N2PbSi (I-42d) was studied in RPA@r2SCAN, where its formation energy equals -0.4 eV/atom.

Within r2SCAN-L, F6NiSn (R-3) (uniaxial strain ε = -1% along [0001]) is found to have a largest spin moment on one atom of 1.742 μB, an energy relative to the unstrained cell of -0.706 meV/atom and a uniaxial stress, positive in tension of -0.585 GPa.

Within vdW-DF3-opt2, Co2P2Ti (P-3m1) is found to have a density of states within about 0.2 eV of the Fermi level of 0.734 states/eV per atom.

AlGaIn3N5 (R3m) (-3% (10-10) biaxial strain) was studied in evGW0@r2SCAN, where its calculated smallest direct gap equals 1.033 eV.

Within B1WC, anatase-type O2Sn is found to have a calculated smallest direct gap of 3.640 eV. Experiment gives O2Sn (P42/mnm) a band gap of 3.6 eV (bulk).

Al4Ca3Ga2 (P-62m) was studied in SCAN+rVV10, where its formation energy equals -0.4 eV/atom.

Br5CaClMn (P1) was studied in r2SCAN+rVV10, where its mean distance from Br to its nearest neighbour equals 2.459 Å.

B4Ta (P63/mmc) was studied in HSE, where its calculated band gap equals 0.0 eV.